Simulation summary

r2SCAN meta-GGA predicts that Ag4Zr2Si3O12 (R-3c) has a net magnetic moment μ of 0.0 Bohr magnetons per atom.